Calculated properties

We ran DD-PBE0 on HSE06 geometries on a defect pair of Si substituting for Ga and a vacant Ga site (Si_Ga–Va_Ga) in zinc-blende GaAs (F-43m, #216) (charge -1, spin 1/2, about C1 symmetry, nucleus: As with 4 Ga at 2.45 to 2.48 Å, 4.08 Å from the atom with the most spin) (remark: the isotropic part lacks core polarization) and found that its isotropic hyperfine coupling to arsenic-75 is 14.1 MHz and its ⁷⁵As dipolar hyperfine coupling A_dip (A∥ = A_iso + 2A_dip) is 16.4 MHz.